tetragonal BaTl8 in I4/mmm was studied in r2SCAN+rVV10 (remark: metallic, and in good metals electrons carry most of the heat), where its average sound velocity v_m equals 1.09 km s⁻¹, its max. P-wave velocity V_P over all directions equals 2.35 km s⁻¹, its minimum sound velocity over all directions equals 0.71 km s⁻¹, its polycrystalline acoustic impedance equals 23.4 MRayl and its κ_min (Cahill, 300 K) equals 0.23 W/(m·K).